Formula, Space group, System, Method, Remark, Result, experiment
KLaZrSnO6, "I-4, tetragonal", "biaxial ε∥ = -1%, (110) plane", r2SCAN meta-GGA, doubtful, electron band mass 0.94 m_0, -
Ta4AuC2P, "P-6m2, hexagonal", -, MS-PBEl, -, density of states within about 0.2 eV of the Fermi energy 0.378 states/eV per atom, -
Bi4SiSe8, "F-43m, cubic", -, SevenNet-0 (machine-learned potential), -, longitudinal sound velocity vl (polycrystalline) 2.224 km/s; polycrystalline transverse sound velocity 0.807 km/s; Debye temperature from elastic constants 86.44 K, -
BeMn3Te4, P-4m2, +1.5% uniaxial strain along [110], HSE06 hybrid DFT, "doubtful: the k-points may have missed a band edge, or a crossing of bands", computed band gap 2.63 eV, -
Pt5Sn2, "P4/mmm, tetragonal", -, DFT (PBEsol), -, unit-cell parameter a 3.995 Å; unit-cell parameter c 7.593 Å; ρ_calc 16.62 g/cm3; average nearest-neighbor distance ⟨dNN⟩ 2.730 Å, -
Ba2Ca2LiZn, "Amm2, orthorhombic", -, HSE06 hybrid DFT, -, density of states within about 0.2 eV of the Fermi energy 0.646 states/eV per atom, -
ilmenite-type zinc metatitanate, -, -, HSE06 hybrid DFT, -, computed band gap 4.83 eV, band gap 3.06 eV
T′-lanthanum copper oxide, -, "biaxial ε∥ = +1.6%, (100) plane", DFT (PBEsol), -, computed band gap 0.00 eV, -
VW4Ge3, "I4/mcm, tetragonal", "biaxial ε∥ = +0.75%, (001) plane", DFT (PBEsol), -, strain energy 2.380 meV/atom; direction-averaged in-plane stress σip (positive for tension) 3.487 GPa, -
HfTi3C2N2, "Pmmm, orthorhombic", "biaxial ε∥ = +1%, (001) plane", GFN1-xTB (tight binding), -, volume per atom 10.1 Å³/atom, -
VNiSb, "P63/mmc, hexagonal", -, HISS, -, density of states within about 0.4 eV of the Fermi energy 0.240 states/eV per atom; electron spin polarization in an energy window around EF -10.59 %; maximum atom-resolved spin moment 2.531 μB, -
Ba4CaTe5, "R-3m, rhombohedral", "(0001) in-plane biaxial strain of +3%, no out-of-plane cell relaxation", vdW-DF, -, computed band gap 2.17 eV, -
A15 Mo3Al, -, "biaxial ε∥ = +1.5%, (111) plane", r2SCAN meta-GGA, "doubtful: the average over energy may be far from the value at the Fermi level itself, and can even change the other way", density of states within about 0.2 eV of the Fermi energy 0.460 states/eV per atom, -
C3H3N7S3, P-1, -, optB88-vdW, doubtful: it includes the strain energy of another functional's geometry, E_f 0.24 eV atom⁻¹, -
CsYbBr3, "Pm-3m, cubic", -, MACE-MPA-0 (machine-learned potential), -, E_f -2.19 eV atom⁻¹, -
Ag4Cl2IBr, "Aem2, orthorhombic", -, DFT-LDA, -, direction-averaged hole mass mh (harmonic mean) 0.622 m_0, -
C2H9N11O8, C2/c, at 1.5 GPa, HSE06+D3(BJ), -, computed Eg^dir 4.673 eV; direction-averaged hole mass mh (harmonic mean) 3.560 m_0, -
aluminium diboride, "P6/mmm, hexagonal", -, HSE06 hybrid DFT, -, density of states within about 0.2 eV of the Fermi energy 0.105 states/eV per atom, -
SbBPAs, "R3m, rhombohedral", -, DFT (PBEsol), -, E_f -0.01 eV atom⁻¹, -
Na3VTe4, P-43m, on the lattice of Ag3VTe4, r²SCAN+SOC, -, electron band mass 1.61 m_0, -
C2H6Cd, "P21/c, monoclinic", sheared by +6.75% between the [010] and [100] axes, sX-LDA, -, computed Eg^dir 4.332 eV, -
C18Cl12, C2/c, -, rVV10, -, volume per atom 17.9 Å³/atom, -
CaHfSiGeO7, P1, -, HSE06 hybrid DFT, -, computed band gap 6.41 eV, -
TiCu2Al, "P4/mmm, tetragonal", -, r2SCAN meta-GGA, -, density of states within about 0.2 eV of the Fermi energy 0.463 states/eV per atom; mean Fermi velocity ⟨vF⟩ 5.909 10⁵ m/s; electron spin polarization in an energy window around EF 9.98 %; maximum atom-resolved spin moment 0.762 μB, -